Calculations on the etch step *TiCl + HCl(g) → *TiCl-Cl + H (on 1 O) (HCl splitting its H-Cl bond) on TiO2(110) (rutile, chlorinated, terminal Cl: 2.6 nm⁻², bridging Cl: 2.6 nm⁻²) (1.15 nm² cell) with r2SCAN+rVV10 (remark: includes the strain of a crowded layer; sensitive to the slab's thickness; the saddle covers only a later part of the step) yield a r(Ti-Cl) at the TS, bond formed of 2.68 Å, an interatomic Cl-H distance in the activated complex (bond cleaved by the reaction) of 1.37 Å and a lower bound on the barrier's imaginary frequency along the reaction coordinate at the transition state of 84 cm⁻¹.

With r2SCAN+rVV10, we obtain for the reaction TiCl4 → TiCl3* + Cl* on disordered RuO2 layer on Ru(0001), with 3.8 OH per nm² (a model of ruthenium's native oxide) (1.57 nm² cell) (remark: a structure isn't fully relaxed; its electronic state is in doubt; one patch of a glass that a learned potential made; the reference surface relaxed to a lower form) a Ti–Cl separation at the saddle point for the bond that breaks of 4.38 Å and a lower bound for the imaginary normal-mode frequency of the first-order saddle point of 133 cm⁻¹.